[HSE06+D3] CuHgInTe3 (space group C2221): net spin moment = 0.00 Bohr magnetons per atom
[HSE06, as a correction to r²SCAN+rVV10] ScInS3(001) surface (space group I41/amd), atoms: as cut: ionisation potential at the HSE06 level = 6.02 eV, depth of the HSE06 conduction band minimum below the vacuum level = 3.53 eV
[r2SCAN] ScCoGe2 (space group Pbam): minimum site-exchange energy of two unlike atoms = 1.86 eV
[HSE06] PtSnS (space group P213): calculated E_g = 1.14 eV
[r²SCAN+U+rVV10] Ba16BeMn7I48 (space group P-1): crystal density = 5.04 g/cm³, energy relative to competing phases = 18 meV atom⁻¹
[r²SCAN+rVV10] MnMo2S4 (space group C2/m): net spin moment = 0.00 Bohr magnetons per atom
[r2SCAN] Ca4ZnO5 (space group R-3m): volume per atom = 12.8 Å³/atom
[r²SCAN0] Ga2Si2O7 (space group P21/c): net spin moment = 0.00 Bohr magnetons per atom